formula  space group  case  method  result
AgSn2Se3  No. 71  (001) biaxial strain, ε = +1%  SevenNet-0 (machine-learned potential)  total energy per atom referenced to zero strain 1.201 meV atom⁻¹; half-trace of the in-plane stress tensor (compression negative) 0.761 GPa
Nb3In  No. 223  uniaxial strain ∥ [110]: +0.75%  PET-OMat-S (machine-learned potential)  total energy per atom referenced to zero strain -0.137 meV atom⁻¹; uniaxial normal stress (compression negative) -0.255 GPa